compound; symmetry; system; functional; theoretical energy gap [eV]
As2 Pt4 Se3 Sn3; R3; -; HSE06; 0.50
MgMn2As2; P-3m1; -; HSE06; 1.59
As1 Cl3 P2 Si3; P31m; start: r²SCAN; GW (G0W0 from r2SCAN); 3.66
cubic K3Bi; -; -; r2SCAN; 0.71
SrCdGeO4; I-4; -; HSE06; 3.60
KYTe2; R-3m; -; HSE06; 2.02
Rb3TlF6; Fm-3m; -; r2SCAN; 4.38
potassium strontium arsenide (K3Sr2As3); I-42m; -; r2SCAN+rVV10; 0.36